Simulation summary

According to PET-OMat-S (machine-learned potential), MgPb$_{4}$Te$_{2}$SSe$_{2}$ in No. 107 has a mean atomic volume of 31 Å^3/atom.
At the GGA-PBEsol level, the (100) surface of FeNi4 in C2/m (3.6 Å film) shows a mean nearest-neighbour (NN) spacing of 2.359 Å, a height difference between the highest and lowest nuclei in the film of 2.520 Å and a closest atom–atom distance of 2.353 Å.
According to vdW-DF3-opt2, the (11$\bar{2}$0) surface plane of SnY$_{2}$N in No. 194 (8.7 Å thick film) (remark: doubtful: it includes the strain energy of another functional's geometry) has an E$_{surf}$ of 1.4 J/m2.
According to r²SCAN, Hf on the Nb site in gallium niobate in No. 82 (sublattice concentration 1/4) has a lattice parameter a of 5.980 Å, a c of 8.565 Å, an average nearest-neighbor distance at the 4-coordinate dopant site of 1.926 Å and a relative change in volume per atom of 1.776 %.
According to r²SCAN, the (100) surface of IrRhCo2 in I-4m2 (3.6 Å film) has a work function Φ of 4.8 eV.
At the vdW-DF3-opt1 level, the neutral Pt self-interstitial in PtHfSi in No. 11 (36-atom simulation cell, with respect to the elemental phases) (remark: doubtful: it includes the strain energy of another functional's geometry) shows an energy of formation of 3.5 eV.
According to PBE0, Mg7ZnO8 in R-3m has a calculated largest E$_{g}$ near the Fermi energy of 6.183 eV and a calculated energy separation between the highest filled and lowest empty states of 6.183 eV.
At the GGA-PBEsol level, the (110) surface plane of Ni$_{5}$FeMn$_{4}$ in No. 12 (7.7 Å thick film) shows an E$_{surf}$ of 2.2 J/m2.